Computed values

1. amorphous Ta2O5 with a surface OH density of 4.7 nm⁻², N atom (in C6H19N3OTa; bonded to 2 C and Ta; one of 3 alike) of the adsorbed product of the step O-Ta(NMe2)4* + H2O → O-Ta(NMe2)3(OH)* + HNMe2 (earlier: Ta(NMe2)5 binds at O-H and loses NMe2 as HNMe2), surface concentration Γ = 0.79 nm⁻²: r²SCAN ΔSCF on r²SCAN+rVV10 geometries (remark: not checked against measurements; one small patch, and a learned potential made the glass; the surface is metastable, as it has a lower form; the product may have lower forms) N 1s core-level shift vs. N bonded to 2 C and Ta in gas-phase Ta(NMe2)5, averaged over 5 such atoms -0.01 eV, initial-state N 1s chemical shift relative to N bonded to 2 C and Ta in gaseous PDMAT, averaged over 5 such sites 0.81 eV, final-state (screening) part of the N 1s shift relative to N bonded to 2 C and Ta in gaseous Ta(NMe2)5, a mean over 5 such atoms -0.82 eV
2. amorphous InGaZnO4 with a surface OH density of 6.9 nm⁻², N atom (bonded to 2 C and Zr, and to Ga of the surface; N-C 1.47 to 1.48 Å, N-Zr 2.26 Å, N-surface Ga 2.07 Å) of intact adsorbed ZrCp(NMe2)3, surface concentration Γ = 0.86 nm⁻²: HSE06 ΔSCF on r²SCAN+rVV10 geometries (remark: not checked against measurements; one small patch, and a learned potential made the glass; the surface is metastable, as it has a lower form; at best metastable, as a reacted form is lower) N 1s BE shift relative to the average over 3 N atoms with 2 C and one Zr neighbor in free ZrCp(NMe2)3 molecules 1.11 eV
3. wurtzite AlN (P63mc), Li on Al's site next to interstitial H, charge -1, atom: N with 1 H at 1.02 Å and 3 Al at 1.89 Å, 1.0 Å from the defect: PBEsol ΔSCF on r²SCAN geometries (remark: such values missed their lab check) ΔBE(N 1s) vs. defect-free bulk 0.52 eV
4. bare cubic TaN(100), distorted, N atom (bonded to O, and to Ta of the surface) of intact adsorbed NO, coverage 0.65 per nm²: r²SCAN ΔSCF on r²SCAN+rVV10 geometries (remark: not checked against measurements; the thin slab distorts; the surface is metastable, as it has a lower form; the slab is probably too thin, so it may be 0.4 eV off; a bond of the surface opens) XPS chemical shift of N 1s vs. N bonded to 3 H in NH3(g) (adsorbate-free surface work function added) -4.62 eV, N 1s binding-energy shift excluding final-state relaxation, with the pre-adsorption surface work function added (reference: N bonded to 3 H in gas-phase NH3) 0.71 eV, final-state (FS) term of the N 1s CLS (ref. N bound to 3 H in NH3 gas, adsorbate-free surface WF added) -5.33 eV
5. H-terminated Ge(100)-(2×1) (one H per dimer atom), N atom (in C6H14N; bonded to 2 C, and to Ge of the surface) of the adsorbed product of the step Ge-H* + SiH3(NiPr2) → Ge-NiPr2* + SiH4, surface concentration Γ = 0.78 nm⁻²: PBEsol ΔSCF on r²SCAN+rVV10 geometries (remark: not checked against measurements; the product may have lower forms) N 1s binding energy shift relative to N bonded to 2 C and Si in gas-phase SiH3(NiPr2) -1.59 eV
6. h-BN (P63/mmc), Al on B's site next to C on B's site, at the measured lattice, charge -1, atom: N with 1 C at 1.31 Å, 1 B at 1.46 Å and 1 Al at 1.87 Å, 1.3 Å from the defect: r²SCAN ΔSCF (remark: such values missed their lab check) ΔBE(N 1s) vs. defect-free bulk -0.74 eV, initial-state term of ΔE_B(N 1s) (defective minus perfect crystal) -0.52 eV, final-state term of the N 1s CLS (referenced to the defect-free bulk) -0.22 eV
7. β-Si3N4(0001) (6.0 OH/nm², 6.0 NH/nm²), N atom (in C8H25N4Ti; bonded to 2 C and Ti; one of 3 alike) of reacted Ti(NMe2)4 (turned into C8H25N4Ti (with H from the slab, on O)), surface concentration Γ = 0.67 nm⁻²: PBEsol ΔSCF on r²SCAN+rVV10 geometries (remark: not checked against measurements; the surface is metastable, as it has a lower form; other products may be lower) N 1s XPS chemical shift vs. N bonded to 2 C and Ti in gas-phase Ti[N(CH3)2]4 0.05 eV
8. wurtzite GaN (P63mc), Cd on Ga's site next to F on N's site, charge +1, atom: N with 3 Ga at 1.89 to 1.92 Å and 1 Cd at 2.13 Å, 2.1 Å from the defect: r²SCAN ΔSCF (remark: such values missed their lab check) ΔBE(N 1s) vs. defect-free bulk -0.20 eV, initial-state term of ΔE_B(N 1s) (defective minus perfect crystal) -0.15 eV, final-state term of the N 1s CLS (referenced to the defect-free bulk) -0.05 eV
9. sandwich of non-crystalline SiO2 between TiN(001) slabs (oxygen content raised by 1.7 atoms per nm²), N atom (bonded to 4 Ti at 1.95 to 2.08 Å; 2.2 Å from the defect's centre; in the electrode's outer plane) at a Ti vacancy (in the electrode's outer plane) in a stack: PBEsol ΔSCF on r²SCAN geometries (remark: atoms' shifts narrowly missed their lab check; one small model of the interface) change in the same atom's N 1s binding energy on introducing the defect -0.67 eV, initial-state N 1s binding energy shift relative to the same atom in the defect-free structure -0.62 eV, final-state (screening) contribution to the N 1s binding energy shift relative to the same atom in the defect-free structure -0.05 eV
10. SiO2-on-Si3N4 structure, N atom (bonded to 3 Si at 1.66 to 1.93 Å; 3.6 Å from the defect's centre; 4.0 Å into the amorphous Si3N4 from the other interface) at a Si dangling bond (backed by three N) with Sb in place of the Si (charge -2; 6.5 Å into the amorphous Si3N4 from the interface) in a stack: r²SCAN ΔSCF on HSE06 geometries (remark: atoms' shifts narrowly missed their lab check; one small model of the interface; the defect has rebonded away from its first site) N 1s core-electron binding energy shift (ΔCEBE), zeroed at the interior average of the amorphous Si3N4 film without the defect -2.39 eV
11. clean In0.5Ga0.5As(110) slab, N atom (bonded to 2 H and N, and to Ga of the surface) of intact adsorbed N2H4, surface concentration Γ = 0.69 nm⁻²: PBEsol ΔSCF on r²SCAN+rVV10 geometries (remark: not checked against measurements; the alloy is an ordered stand-in) N 1s BE shift (reference: N attached to N and 2 H in N2H4 vapor) -0.34 eV
12. F-terminated Si(100)-(2×1) (one F per dimer atom), N atom (in H8NSi3; bonded to 3 Si) of reacted trisilylamine (split into FH8NSi3 (with F from the slab, with no bond to the surface) and H (on Si)), surface concentration Γ = 0.85 nm⁻²: r²SCAN ΔSCF on r²SCAN+rVV10 geometries (remark: not checked against measurements; other products may be lower) N 1s BE shift from N with 3 bonded Si neighbors in SiH3(NSi2H6) vapor -0.18 eV, N 1s CLS in the initial-state approximation, relative to N bonded to 3 Si in an isolated SiH3(NSi2H6) molecule 0.99 eV, screening term in ΔE_B(N 1s) relative to N bound to 3 Si in SiH3(NSi2H6)(g) -1.17 eV
13. bare Pd(111), N atom (bonded to 2 C, and to Pd of the surface) of intact adsorbed pyridine, coverage 0.95 per nm²: RPBE ΔSCF on r²SCAN+rVV10 geometries (remark: not checked against measurements) core-level N 1s binding-energy shift (relative to N bonded to 2 C in gaseous pyridine, after adding the adsorbate-free surface's work function) -1.55 eV
14. pristine C54 TiSi2(001), N atom (in C6H18N3Ti; bonded to 2 C and Ti, and to Ti of the surface; one of 2 alike) of reacted TiCp(NMe2)3 (split into C6H18N3Ti (on Si and Ti) and C5H5 (on Ti)), surface concentration Γ = 0.64 nm⁻²: r²SCAN ΔSCF on r²SCAN+rVV10 geometries (remark: not checked against measurements; the thin slab distorts; the surface is metastable, as it has a lower form; other products may be lower) core-level N 1s binding-energy shift (relative to N bonded to 2 C and Ti in gaseous TiCp(NMe2)3, after adding the adsorbate-free surface's work function) -0.66 eV, initial-state part of the N 1s shift (relative to N bonded to 2 C and Ti in gaseous TiCp(NMe2)3, after adding the adsorbate-free surface's work function) 1.18 eV, final-state (screening) part of the N 1s shift (relative to N bonded to 2 C and Ti in gaseous TiCp(NMe2)3, after adding the adsorbate-free surface's work function) -1.84 eV
15. GaN(0001)–Al2O3 interface structure, N atom (bonded to 1 H at 1.01 Å and 3 Ga at 1.94 to 2.02 Å; bonded to the added H; 1.5 Å into the GaN from the interface at the Ga face (0001) of GaN) at interstitial H (charge +1; 1.3 Å into the GaN from the interface at the Ga face (0001) of GaN) in a stack: r²SCAN ΔSCF on HSE06 geometries (remark: atoms' shifts narrowly missed their lab check; one small model of the interface; the glass has partly ordered) N 1s binding energy shift referenced to the average in the interior of defect-free GaN 1.35 eV
16. hydroxylated m-ZrO2(001) at a bridging OH coverage of 7.5 nm⁻², N atom (in C8H24N4Ta; bonded to 2 C and Ta; one of 2 alike) of the adsorbed product of the step O-H* + Ta(NMe2)5 → O-Ta(NMe2)4* + HNMe2, surface concentration Γ = 0.93 nm⁻²: PBEsol ΔSCF on r²SCAN+rVV10 geometries (remark: not checked against measurements; the product may have lower forms) N 1s core-level shift vs. N bonded to 2 C and Ta in gas-phase Ta(NMe2)5, averaged over 5 such atoms -0.13 eV